Computed values

ordered In<sub>0.5</sub>Al<sub>0.5</sub>P (P-4m2), Zn<sub>i</sub> center by DD-RSH-CAM (remark: this charge state isn't settled) => distance from the Zn atom to its nearest neighbour, P (charge +2) 2.41 Å, distance from the Zn atom to its nearest neighbour, P (charge +1) 2.43 Å, distance from the Zn atom to its nearest neighbour, Al (charge 0) 2.55 Å